compound  symmetry  system  method  remark  result
cubic scandia  Ia-3  magnesium–vacancy defect pair (Mg_{Sc}–v_{Sc})  HSE06  Mg_Sc–v_Sc(+2) can rearrange into a lower defect; the host may rearrange around Mg_Sc–v_Sc(+2); the host may rearrange around Mg_Sc(+1); the host may rearrange around v_Sc(+2); a lower state of v_Sc(+2) may be missing  binding energy (positive if they attract) (Fermi level at the host's own trapped hole's level) 0.33 eV
Ba4YMn3O12  R-3m  (0001) surface, ending in 2 O (out of 3 O) over Ba and Mn  r2SCAN  -  work function 3.88 eV
β-Ga2O3  C2/m  C on O's site next to interstitial Li  HSE06  the host may rearrange around C_O–Li_i(+4)  binding energy (positive if they attract) (C_O(+3) + Li_i(+1) → C_O–Li_i(+4)) -0.90 eV
PtP2O6F2  P-3  (10-13) surface, ending in F over half a plane of O, P (out of PtP2), half a plane of O, F, O, half a plane of O, PtP (out of PtP2), half a plane of O, F, O, O and 2 O  r²SCAN+rVV10  -  surface energy 0.37 J/m²
triclinic GeNi8Si7  P-1  (0 0 1)-oriented surface, terminated by Ni4GeSi3 over Ni4Si4  r2SCAN  -  outer atoms move out from slab middle (Si) -0.13 Å; outer atoms move out from slab middle (Ge) 0.17 Å
hexagonal Ge3Ir6SiY  P-6m2  (20-21)-oriented surface, terminated by IrSi over 3 Ir  r2SCAN  -  work function 4.89 eV
orthorhombic Hf2O7Sr3  Ccce  (0 1 0)-oriented surface, terminated by O over Sr, from the bulk band edges  HSE06  -  electron affinity -0.70 eV
La3Pd4Zn4  Immm  (001) surface, ending in LaPd2 over La  r2SCAN  -  work function 3.45 eV
tetragonal spinel Cu2GeO4  -  (0 0 1)-oriented surface, terminated by half a layer of Cu over 2 O  r2SCAN  -  outer atoms move out from slab middle (Cu) -0.81 Å
Sc2Co3Ir  R-3m  (01-12) surface, ending in Sc over CoIr  r2SCAN  -  work function 3.33 eV
orthorhombic P3Pd3Sr2  Immm  (1 0 0)-oriented surface, terminated by P3Pd3Sr2 over P3Pd3Sr2  r2SCAN  -  work function 3.58 eV
trigonal potassium hexafluorogermanate  -  (0001)-oriented surface, terminated by K over 3 F  r2SCAN  -  tensile surface stress averaged over directions -0.1 N/m